| crystal | space group | theory | result |
|---|---|---|---|
| PtNiGeSi | Pm, no. 6 | DFT (LDA) | density of states within about 0.2 eV of the Fermi level 0.289 states/eV per atom |
| InGaNSb | Pmm2 | DFT-r2SCAN | density of states within about 0.2 eV of the Fermi level 0.273 states/eV per atom; mean Fermi velocity 7.800 10⁵ m/s |